- the reaction cyclo[CH(SiH)CHCHCHCH]* → (Cp)* + SiH* on Si-terminated MnP-type RhSi(011) (axes b < a < c): harmonic transition-state theory on RPBE//rev-vdW-DF2 log10 of the forward rate constant in s⁻¹ (200 °C) 7.3, log10 of the forward rate constant in s⁻¹ (300 °C) 8.3, log10 of the forward rate constant in s⁻¹ (400 °C) 9.1, log10 of the backward rate constant in s⁻¹ (300 °C, per site at unit coverages) 8.4
- *SiH₄ → *SiH₃ + *H on t-WSi₂(112) (tetragonal phase, Si-terminated): harmonic transition-state theory on r²SCAN+rVV10//rev-vdW-DF2 (remark: the same calculation in rev-vdW-DF2 missed its lab check on barriers) log10 of the forward rate constant in s⁻¹ (200 °C) 7.4, log10 of the forward rate constant in s⁻¹ (300 °C) 8.0, log10 of the forward rate constant in s⁻¹ (400 °C) 8.4, log10 of the backward rate constant in s⁻¹ (300 °C, per site at unit coverages) -2.6, log10 of the reaction probability per collision from the gas (300 °C) -3.7